DFT results

rev-vdW-DF2 run on VS2 in P63mc finished: density = 3.768 g/cm³, mean distance to the nearest neighbour = 2.342 Å, lattice constant a = 3.160 Å, lattice constant c = 11.73 Å, mean distance from the V site to its 6 nearest neighbours = 2.343 Å
GGA-PBEsol run on HfSi3O8 in No. 5, under 9 GPa finished: density = 5.716 g/cm³, mean distance to the nearest neighbour = 1.662 Å, mean distance from the Hf site to its 4 nearest neighbours = 2.070 Å
GGA-PBEsol run on Sc4BN5 in No. 12 finished: density = 4.233 g/cm³, mean distance to the nearest neighbour = 2.065 Å, lattice constant a = 10.16 Å, lattice constant b = 2.987 Å, lattice constant c = 7.481 Å, β of the conventional cell = 115.8 °
GGA-PBEsol run on Cu4In in No. 187 finished: density = 8.919 g/cm³, mean distance to the nearest neighbour = 2.576 Å, lattice constant a = 2.783 Å, lattice constant c = 20.48 Å, mean distance from the Cu site to its 12 nearest neighbours = 2.673 Å
r²SCAN run on LaCrTeO6 in No. 149 finished: density = 5.717 g/cm³, mean distance to the nearest neighbour = 1.993 Å
GGA-PBEsol run on YScInN3 in No. 164, P-3m1 site ordering, fraction of unlike pairs = 0% finished: density = 6.349 g/cm³, mean distance to the nearest neighbour = 2.320 Å, lattice constant a = 3.312 Å, lattice constant c = 16.01 Å
GGA-PBEsol run on Al4SeS3 in Pm finished: density = 2.505 g/cm³, mean distance to the nearest neighbour = 2.319 Å, lattice constant a = 5.487 Å, lattice constant b = 3.649 Å, lattice constant c = 9.375 Å, β of the conventional cell = 90.71 °
GGA-PBEsol run on HfZr2S6 in No. 139 finished: density = 5.207 g/cm³, mean distance to the nearest neighbour = 2.668 Å, lattice constant a = 4.365 Å, lattice constant c = 18.52 Å, mean distance from the S site to its 4 nearest neighbours = 2.673 Å
GGA-PBE run on Sr2InNbO6 in No. 38 finished: density = 5.517 g/cm³, mean distance to the nearest neighbour = 2.097 Å, lattice constant a = 8.237 Å, lattice constant b = 5.875 Å, lattice constant c = 5.958 Å, mean distance from the Sr site to its 3 nearest neighbours = 2.657 Å
GGA-PBEsol run on YSi2TaO8 in No. 119 finished: density = 5.721 g/cm³, mean distance to the nearest neighbour = 1.720 Å, lattice constant a = 6.665 Å, lattice constant c = 5.934 Å, mean distance from the Y site to its 8 nearest neighbours = 2.277 Å
GGA-PBE run on ZrHfN2 in No. 187 finished: density = 10.38 g/cm³, mean distance to the nearest neighbour = 2.278 Å, lattice constant a = 3.171 Å, lattice constant c = 5.469 Å, mean distance from the Hf site to its 6 nearest neighbours = 2.272 Å
GGA-PBE run on In2O3 in R3m finished: density = 6.595 g/cm³, mean distance to the nearest neighbour = 2.153 Å, lattice constant a = 3.553 Å, lattice constant c = 19.18 Å, mean distance from the In site to its first shell of neighbours = 2.206 Å; vs experiment: In2O3 (cubic, Ia-3): density = 7.117 g/cm³